Cd2P2Se6 in C2/m; r2SCAN+rVV10; Cd 4d PDOS per atom integrated over occupied states: 10; band center ε_4d − E_VBM of occupied Cd states: -8.20 eV; P 3p PDOS per atom integrated over occupied states: 3.0; Se 4p PDOS per atom integrated over occupied states: 4.6; band center ε_4p − E_VBM of occupied Se states: -2.53 eV